Computed values

DFT (r2SCAN) gives an extra K atom in amorphous Ru72B28 (relaxed from the largest voids, mean over sites) (remark: not checked against measurements; a learned potential made the glass) a solution energy (against bulk K) of 4.53 eV.
r2SCAN on PBEsol geometries predicts that random substitution of aluminum by fluorine in Al [Fm-3m] (N_defects/N_sites = 5.8/100) (remark: many defects may have changed form on relaxing) has a rough share of the projected density of states at the Fermi level (on Al) of 97 % and a rough share of the projected density of states at the Fermi level (on F) of 3 %.
ωB97M-V/SMD//B3LYP-D4 gives the first intermediate in the aqueous cleavage of the Si-P bond of Si(OH)3-PH2 (a cluster model of phosphorus-doped silicon) by OH⁻ (3 further explicit waters, etchant at 1 mol/L, associative path; at this point: adduct) a Si-P Wiberg bond order (bond to the leaving group) of 0.83, an intrinsic atomic orbital charge on the central Si of 1.61 e and an intrinsic atomic orbital charge on the leaving P of -0.26 e.
r2SCAN+rVV10 gives an isolated slab with 10 metal-atom layers built from bulk ferroelectric Pca21 Hf0.5Zr0.5O2 in the (111) orientation (spontaneous polarization along c, Hf/Zr/Hf/Zr plane sequence, 4 H2O/45 Å² adsorbed on each face, 1 H⁺/45 Å² shifted from the + face to the − face) (remark: not checked against measurements; some molecules are loosely bound and turn easily; sensitive to the arrangement of H; the k-mesh can miss a band edge) an electron affinity (from the bulk band edge, polarization's positive face) of 1.34 eV and an electron affinity (from the bulk band edge, polarization's negative face) of 0.49 eV.
HSE06-D3(BJ)//r2SCAN+rVV10 predicts that the etch step CH3Cl(g) → CH3 (on 1 As) + Cl (on 1 Ga) (CH3Cl breaking its C-Cl bond) on bare GaAs(110) (1.35 nm² cell) (remark: not checked against measurements) has an adsorption energy before reaction (negative if bound) of -0.57 eV and a reaction energy (from the separated reactants to the product) of -1.57 eV.
r2SCAN+rVV10 predicts that the reaction O-SiH2(NMe2)* + NH3 → O-SiH2(NH2)* + HNMe2 (co-reactant's ligand exchange; following O-H* + SiH2(NMe2)2 → O-SiH2(NMe2)* + HNMe2; the grafted Si is bonded to one O of the surface) on low-cristobalite SiO2(101) carrying 4.9 single (Q³) SiOH groups per 100 Å² (cell area 1.63 nm²) (remark: this method missed its lab check on barriers; a higher saddle may lie on the way) has an activation barrier (from the adsorbed state) of 0.69 eV, a transition-state energy (relative to the separated reactants) of 0.04 eV, a reverse barrier (from the adsorbed products) of 0.39 eV and an overall barrier (largest rise from any state to a later one, desorption included) of 0.77 eV.
DFT (r2SCAN) gives Au on Mg's site in MgO [Fm-3m] (net spin 1 μB at charge +2 and 2 μB at charge +1) (remark: the spin is unsure; such energies were too low in their lab check) a vertical emission energy if radiative (electron capture at charge +2) of 3.56 eV and a vertical photoionization energy (hole release from charge +2) of 2.13 eV.
rev-vdW-DF2 gives the Ir(acac)3* → Ir(CH3C(O)CC(CH3)O)(acac)2* + H* step on iridium (211) bearing 1.1 adsorbed acetylacetonate per nm² (1.82 nm² cell, acac: acetylacetonate) a C-H distance in the transition state (breaking bond) of 1.63 Å, a magnitude of the transition state's imaginary frequency (rigid slab) of 934 cm-1, a net Bader charge on the adsorbate in the transition state of -0.24 e and a zero-point correction to the forward barrier of -0.20 eV.
DFT (r2SCAN) gives an In atom (with a share of the trapped electrons; neighbours O at 2.11, 2.22, 2.35, 2.45 and 2.49 Å; nearest metal In at 2.74 Å; 5.95 Å from the defect) at interstitial H (charge -1; as a hydroxyl; nearest metals Ga at 2.3 Å, Zn at 2.5 Å, Zn at 3.0 Å, In at 3.2 Å and Zn at 3.4 Å) in amorphous oxide with a metal composition of In:Ga:Zn = 1:3:2 (remark: such values missed their lab check, which had only other elements; a learned potential made the glass; metals trap two of the electrons, and in HSE06 such forms are almost never as stable as charge +1) a quadrupole coupling C_Q of ¹¹⁵In of -418 MHz and a field-gradient asymmetry η of 0.76.
ωB97M-V without VV10//ωB97X-D3(BJ) gives gaseous GeMe3(NiPr2) (name: (diisopropylamino)trimethylgermane) a dipole moment of 0.27 D.
collision-limit rate theory on PBE0-D3(BJ)//ωB97X-D3(BJ) gives TaH3Br2 + BH3 → TaH4Br + BH2Br (gas-phase ligand exchange) (remark: not checked against measurements; no saddle was found, and the real rate may be far lower; the pair may be trapped as a complex) a log10 of an upper bound on the rate constant in cm³ molecule⁻¹ s⁻¹ (100 °C, high-pressure limit) of -24.7, a log10 of an upper bound on the rate constant in cm³ molecule⁻¹ s⁻¹ (200 °C, high-pressure limit) of -21.2, a log10 of an upper bound on the rate constant in cm³ molecule⁻¹ s⁻¹ (300 °C, high-pressure limit) of -18.9 and a log10 of an upper bound on the rate constant in cm³ molecule⁻¹ s⁻¹ (400 °C, high-pressure limit) of -17.3.
LAK on r2SCAN geometries gives I-substituted SnO2 (P42/mnm, O-site dopant fraction x = 2.08%, N_I = 1.1×10²¹ cm⁻³) (periodic array of neutral dopants, undoped r2SCAN lattice, site symmetry m, no SOC) (remark: not checked against measurements; another form is close in energy, and other methods may prefer it) a Fermi level above the conduction band edge (undoped host with as many electrons in rigid bands) of 1.250 eV and a density of states at the Fermi level (undoped host with as many electrons in rigid bands) of 1.8e+21 per eV per cm³.
a mean-field microkinetic model on RPBE//rev-vdW-DF2 (worse than guessing on published processes) predicts that Rh-on-Rh(100) thermal ALD, MeCpRh(CHD) pulse then O2 pulse (doses: 10 Pa for 2 s then 100 Pa for 10 s, with 5 s purges, chd: 1,3-cyclohexadiene) (remark: this model missed its lab check; the model has no sink for the precursor's carbon, so any that stays limits growth; saturation is unsure, as dense layers rebuild the surface; etching; that may be false, as this functional puts deposition too far uphill; the outcome rests on a by-product's vapour pressure, which is very unsure; etching may be this functional's error) has a net Rh growth per cycle (400 °C) of -2.1 atoms/nm².
a mean-field microkinetic model on rev-vdW-DF2 (worse than guessing on published processes) gives CoAl-on-CoAl(110) ALD (thermal, Al/Co-terminated starting surface, CoCl2 → Al(N(CH3)2)3 → H2) (doses: 10 Pa for 2 s then 100 Pa for 10 s then 100 Pa for 10 s, with 5 s purges) (remark: this model missed its lab check; growth may be false or begin too cold, as the functionals may put it too far downhill; growth from the precursor alone may be false; self-limited growth, off the film's composition, with solid C favoured; growth may be false, as a reactant would probably just condense) a net Al growth per cycle (100 °C) of 0.029 atoms/nm².
r2SCAN with HSE06 band edges predicts that a Ce substitutional on Al in ordered Ga0.75Al0.25P [P-43m] (ordered phase of the alloy, optimal growth conditions for incorporation, chemical potentials of -3.47 eV (Ce) and -1.4 eV (Al) relative to their elemental references) (remark: not converged with the cell's size; not checked against measurements) has a formation energy with Fermi level at valence band top (charge -1) of 5.61 eV.
r2SCAN+rVV10 gives the reaction O-H* + O-Al(NMe2)2* → (O)2Al(NMe2)* + HNMe2 (later ligand exchange; following O-H* + Al(NMe2)3 → O-Al(NMe2)2* + HNMe2; the grafted Al is bonded to one O and one OH of the surface) on hydroxylated α-Al2O3(0001) with 15.3 bridging OH per nm² (cell area 1.37 nm²) (remark: charges from the smooth valence density) a Bader charge of the reacting O atom at the transition state of -1.58 e, a Bader charge of the reacting H atom at the transition state of 0.55 e, a Bader charge of the reacting Al atom at the transition state of 2.46 e and a Bader charge of the reacting N atom at the transition state of -1.41 e.
rev-vdW-DF2 predicts that CoF on Co/Si-terminated CoSi2(110) (remark: some starts fell apart, so it may be short-lived) has a net Bader charge on the adsorbate of -0.14 e, a work function change on adsorption (one adsorbate per 1.21 nm²) of 0.55 eV and a highest harmonic wavenumber of the adsorbate of 605 cm-1.
ωB97M-V//r2SCAN+rVV10 gives the ligand transfer Cl* + Sn(acac)2 → acac* + SnCl(acac), which hands acac to a top Zn atom (originally bonded to 4 Cl) on (100) surface of δ-ZnCl2 (1.82 nm² supercell) (remark: not checked against measurements; the product has a lower form) a reaction energy (from the separated reactants to the separated products) of 0.32 eV.
HSE06 on r2SCAN geometries predicts that an O atom (bonded to 3 In and 1 Zn at 1.95 to 2.29 Å) in amorphous oxide with a metal composition of In:Ga:Zn = 1:1:2 (undefected host, quenched structure no. 7) (remark: such values missed their lab check; a learned potential made the glass) has a quadrupole coupling C_Q of ¹⁷O of 2.02 MHz.
DFT (r2SCAN) gives an In atom (neighbours O at 2.11, 2.13, 2.13, 2.16 and 2.21 Å; nearest metal Zn at 3.02 Å; 6.9 Å from the defect) at an O vacancy holding one H (charge 0; as H on metal; the missing O was bonded to 2 Ga and 1 Zn; nearest metals Ga at 1.8 Å, Ga at 1.8 Å, In at 3.0 Å, Zn at 3.1 Å and Zn at 4.0 Å) in low-density amorphous InGaZnO4 (5.24 g/cm³) (remark: a learned potential made the glass; this form is never the stable one in HSE06) a net s spin on the atom (in its PAW sphere) of 0.001 electrons, a net p spin on the atom (in its PAW sphere) of 0.001 electrons and a net d spin on the atom (in its PAW sphere) of 0.000 electrons.
DFT (PBEsol) predicts that the band of the Hf-N stretch of N bonded to two C and Hf (mixed with the rock of CH3 bonded to N; symmetric N-C stretch of CH3 bonded to N; one mode per cell) at the reacting site after the step Hf(NMe2)4 → Hf(NMe2)3* + NMe2* on p(2×2) buckled-dimer reconstruction of clean Ge(100) (1.3 nm² surface cell) (remark: not checked against measurements; another conformer than in r2SCAN+rVV10; the product may have lower forms) has an infrared intensity (per cell, field normal to the surface) of 0.1 km/mol.
DFT (r2SCAN) gives an extra Ni atom in amorphous Al2O3 (charge 0, mean over cells) (remark: a learned potential made the glass) a strain energy of the glass (at the transition state of migration) of 1.67 eV.
DFT (PBEsol) gives the band of the skeletal bend at Ti bonded to three N and three O (mixed with the motion of the slab's own bonds; 5 modes per cell) on TiN(111), with a full layer of O in the places of the next N (0.9 nm² surface cell) (remark: not checked against measurements; an idealized termination; less sure, as it couples to atoms that were held) an infrared intensity (per cell, field normal to the surface) of 0.0 km/mol.
DD-r2SCAN gives a Ni substitutional on B in c-BAs (ground-state structure at each charge state q) (remark: not checked against measurements) a transition level above valence band (0/-1) of 0.67 eV, a pressure coefficient of the transition level's height above the valence band (0/-1) of 2 meV/GPa and a pressure coefficient of the transition level's depth below the conduction band (0/-1) of -9 meV/GPa.